DFT results

Cd(SH)Br [P6_3mc] by r²SCAN+rVV10 → formation enthalpy -0.64 eV per atom